{"compound": "orthorhombic ZnSiN2", "space_group": "Pna21", "system": "at 5 GPa", "method": "r2SCAN meta-GGA", "mean atomic volume [Å³ per atom]": 10}
{"compound": "CaCdZn6S8", "space_group": "P-42m", "method": "GGA-PBE", "minimum optical phonon frequency ω_min at the Γ point (imaginary modes negative) [cm^-1]": 62.20, "average electronic part of the relative permittivity": 5.698, "n_∞ (orientational average)": 2.387}
{"compound": "InGaAlN3", "space_group": "Cc", "method": "PBE0", "calculated E_g [eV]": 3.4}
{"compound": "ScTi4TaGa8", "space_group": "C2/m", "method": "GGA-PBEsol", "DOS within ~0.4 eV of E_F [states/eV per atom]": 0.680}
{"compound": "PtNi", "space_group": "P-6m2", "method": "DFT-LDA", "net magnetic moment μ [μB/atom]": 0.5, "experimental value": "PtNi (disordered, Fm-3m): saturation moment per atom 0.25 μB (disordered, vibrating sample magnetometer)"}
{"compound": "RhPtCo3Al10", "space_group": "Pm", "method": "MACE-MPA-0 (machine-learned potential)", "bulk modulus [GPa]": 135}
{"compound": "W3VS8", "space_group": "Pmm2", "system": "uniaxial strain ∥ [100]: -0.8%", "method": "PBE+D3(BJ)", "lattice parameter along the a axis [Å]": 3.127, "b [Å]": 11.93, "c-axis length [Å]": 5.473, "mass per unit volume [g/cm³]": 6.987, "avg. NN distance r_NN [Å]": 2.378, "minimum first-shell coordination distance d_min of V [Å]": 2.337}
{"compound": "SrAl2ZrO6", "space_group": "R32", "method": "GGA-PBE", "lattice parameter along the a axis [Å]": 5.317, "c-axis length [Å]": 12.95, "mass per unit volume [g/cm³]": 5.167, "avg. NN distance r_NN [Å]": 1.978}